GGA-PBEsol gives Mn3NiN [P-4m2] a transverse sound velocity v_t of the polycrystalline aggregate of 3.583 km/s and a Θ_D (elastic) of 543.0 K.

PET-MAD-S 1.6 (machine-learned potential) gives La4Zr4Bi3Pb [I4mm] a transverse sound velocity v_t of the polycrystalline aggregate of 1.764 km/s and a Θ_D (elastic) of 190.3 K.

EAM (force field) gives Pt4AgTiCu4 [Pmmm] (remark: doubtful: it relaxed to a cell whose proportions differ from the given one's by over 8%) a transverse sound velocity v_t of the polycrystalline aggregate of 1.856 km/s and a Θ_D (elastic) of 259.3 K.

HSE gives FrPdH [Cmcm] a transverse sound velocity v_t of the polycrystalline aggregate of 0.897 km/s and a Θ_D (elastic) of 98.39 K.